Calculated properties

Na2InAlCl6 in P4/mmm | DFT (PBEsol) | volume per atom: 27.7 Å³/atom